We ran r²SCAN on a Zn atom (bonded to 4 O at 1.91 to 1.99 Å) in amorphous InGaZnO4 (a-InGaZnO4) (melt-quench model no. 1, without defects) (remark: such values missed their lab check; a learned potential made the glass) and found that its quadrupole coupling C_Q of ⁶⁷Zn is 22.0 MHz and its field-gradient asymmetry η is 0.38.

When a Zn atom (bonded to 4 O; 3.47 Å from the defect) at an O vacancy holding one H (charge +1; as H on metal; the missing O was bonded to 1 Ga and 3 Zn; nearest metals Zn at 1.8 Å, Zn at 1.9 Å, Zn at 2.3 Å, Ga at 2.8 Å and Zn at 3.3 Å) in amorphous InGaZnO_x (In/Ga/Zn molar ratio 1/3/6) is calculated with HSE06 on r2SCAN geometries (remark: such values missed their lab check; a learned potential made the glass), the quadrupole coupling C_Q of ⁶⁷Zn is 19.8 MHz.

We ran LAK on r2SCAN geometries on a Zn atom (bonded to 4 O; 2.60 Å from the defect) at interstitial H (charge +1; as a hydroxyl; nearest metals Zn at 2.5 Å, In at 2.6 Å, Zn at 2.6 Å, Zn at 2.6 Å and Zn at 2.6 Å) in amorphous In-Zn oxide (In:Zn = 1:3) (remark: such values missed their lab check; a learned potential made the glass) and found that its quadrupole coupling C_Q of ⁶⁷Zn is 24.4 MHz.